Computed values

* clean Ru(0001), reaction HfCp2Me2 → C12H15Hf* + H* (by C-H scission; HfCp2Me2 = bis(cyclopentadienyl)dimethylhafnium) at a full inhibitor layer of 3-hexyne (bound by hexyne → C6H9* + ½ H2; 3.2 per nm²), slab cell with a surface area of 1.57 nm²: r²SCAN+rVV10 (remark: the inhibitors move aside, over an unknown barrier) Bader charge of the reacting Ru atom at the transition state 0.11 e, Bader charge of the reacting C atom at the transition state -0.27 e, Bader charge of the reacting H atom at the transition state 0.01 e
* amorphous HfO2 with 6.7 OH per 100 Å² of surface, reaction O-H* + HfCl4 → O-HfCl3* + HCl at a full inhibitor layer of 1,2-ethanedithiol (bound by ethanedithiol + OH* → C2H5S2* + H2O; 3.3 per nm²), less one molecule per cell,, slab cell with a surface area of 1.19 nm²: rev-vdW-DF2//r²SCAN+rVV10 (remark: not checked against measurements; one patch of a glass that a learned potential made) reaction energy (from the separated reactants to the separated products) -0.47 eV
* TiN(100) (clean surface), reaction ZrCp(NMe2)3 → Zr(C5H5)(NMe2)2* + NMe2* (ZrCp(NMe2)3 = (cyclopentadienyl)tris(dimethylamido)zirconium) at a full inhibitor layer of aniline (bound by aniline → C6H6N* + ½ H2; 4.5 per nm²), lateral cell area 1.78 nm², under 10 Pa of gas: transition-state theory on optB88-vdW//r²SCAN+rVV10 (remark: not checked against measurements; from a constrained structure, not a true saddle; its electronic state is in doubt; the inhibitors move aside, over an unknown barrier; with estimated vibrations) Arrhenius activation energy of the reaction from the adsorbed state (250 °C) 4.87 eV, log10 of the rate constant of the reaction from the adsorbed state in s⁻¹ (250 °C) -38.9
* Si(100)-(2×1), with one H on each dimer atom, carrying the product of Mo(cht)(CO)3 → Mo(cht)(CO)2* + CO, reaction Mo(cht)(CO)2* + H2 → Mo(cht)(CO)(H2)* + CO, slab cell with a surface area of 1.18 nm²: r²SCAN+rVV10 (remark: not checked against measurements; the saddle may be that of another motion) activation barrier (from the adsorbed state) 1.84 eV, transition-state energy (relative to the separated reactants) 1.79 eV
* amorphous SiO2 with 4.1 OH per 100 Å² of surface, reaction [C8H17O3P]H* + MoO2Cl2 → [C8H17O3P]MoO2Cl* + HCl at a full inhibitor layer of octylphosphonic acid (bound by OctPO3H2 + OH* → PC8H18O3* + H2O; 4.1 per nm²), lateral cell area 1.45 nm², under 10 Pa of gas: transition-state theory on HSE06-D3(BJ)//r²SCAN+rVV10 (remark: not checked against measurements; a chelated product may be lower; an unconfirmed saddle; one patch of a glass that a learned potential made; the separated products may be too high; the slab has a lower form; with estimated vibrations) log10 of the net rate per site in s⁻¹, ignoring competing reactions (250 °C) -4.5, log10 of the net rate per site in s⁻¹, ignoring competing reactions (400 °C) -3.6, log10 of the net rate per site in s⁻¹, ignoring competing reactions (550 °C) -3.1
* germanium (100) surface, 2×1 dimer reconstruction, with one hydrogen atom on each dimer atom, reaction Ru(tmm)(CO)3 → Ru(tmm)(CO)2* + CO (Ru(tmm)(CO)3 = tricarbonyl(trimethylenemethane)ruthenium), lateral cell area 1.28 nm², under 10 Pa of gas: transition-state theory on HSE06-D3(BJ)//r²SCAN+rVV10 (remark: r2SCAN+rVV10 missed its lab check on sticking probabilities; with estimated vibrations) log10 of the rate constant of the reaction from the adsorbed state in s⁻¹ (250 °C) -1.3
* bare C54-TiSi2(001) slab, reaction C5H7O2* + H2O → Hacac + OH* at a full inhibitor layer of acetylacetone (enol) (bound by Hacac → C5H7O2* + H*; 2.6 per nm²), lateral cell area 1.57 nm², under 10 Pa of gas: transition-state theory on rev-vdW-DF2//r²SCAN+rVV10 (remark: r2SCAN+rVV10 missed its lab check on layers' densities and losses; a structure isn't fully relaxed; the slab has a lower form) log10 of the reverse rate constant in s⁻¹ (250 °C) 10.2, Arrhenius activation energy of desorption of the gaseous product (250 °C) 1.42 eV, log10 of the rate constant of desorption of the gaseous product in s⁻¹ (250 °C) 4.4
* clean Mo(110), MoOCl4 adsorbed on a full inhibitor layer of (dimethylamino)trimethylsilane (bound by SiMe3(NMe2) → SiC5H14N* + ½ H2; 2.0 per nm²), less one molecule per cell,, slab cell with a surface area of 1.54 nm²: r²SCAN+rVV10 shortest distance from the molecule's Mo to the surface's Mo 2.52 Å